Computed values

| Compound | System | Method | Remark | ΔE$_{diss}$(0 K) [eV] |
|---|---|---|---|---|
| gas-phase dissociation Pd(allyl)H → PdH + allyl | - | PBE0-D3(BJ)//ωB97X-D3(BJ) | not checked against measurements | 2.04 |
| splitting of a free SiI$_{4}$ molecule into neutral SiI$_{3}$ and I fragments | - | ωB97M-V//ωB97X-D3(BJ) | not checked against measurements | 2.78 |
| gas-phase dissociation ZrCpF2 → ZrCpF + F | - | PBE0-D3(BJ)//ωB97X-D3(BJ) | not checked against measurements | 6.52 |
| gas-phase dissociation TaMe4 → TaMe3 + CH3 | - | CCSD(T)//ωB97X-D3(BJ) | not checked against measurements; a structure keeps a stray imaginary mode; a ground state's spin is unsure | 2.99 |
| gas-phase dissociation Sn(nBu)Cl3 → Sn(nBu)Cl2 + Cl | - | ωB97M-V//ωB97X-D3(BJ) | not checked against measurements | 3.80 |
| gas-phase dissociation GeMe3(dmae) → GeMe3 + dmae | dmae: 2-dimethylaminoethoxo | ωB97M-V//ωB97X-D3(BJ) | not checked against measurements | 4.01 |
| splitting of a free NCl$_{2}$ molecule into neutral NCl and Cl fragments | - | B2GP-PLYP-D3(BJ)//ωB97X-D3(BJ) | not checked against measurements | 1.83 |
| splitting of a free TeOF molecule into neutral TeO and F fragments | - | ωB97M-V//ωB97X-D3(BJ) | not checked against measurements | 3.69 |
| gas-phase dissociation CaMe2 → CaMe + CH3 | - | CCSD(T)//ωB97X-D3(BJ) | not checked against measurements | 2.19 |
| P(OH)$_{3}$ → P(OH)$_{2}$ + OH (gas phase) | - | B2GP-PLYP-D3(BJ)//ωB97X-D3(BJ) | not checked against measurements | 4.42 |
| gas-phase dissociation AlPhCl → AlPh + Cl | - | r²SCAN-D4//ωB97X-D3(BJ) | not checked against measurements | 3.94 |
| the gas-phase dissociation MoFCl3 → MoCl3 + F | - | ωB97M-V//ωB97X-D3(BJ) | not checked against measurements | 4.57 |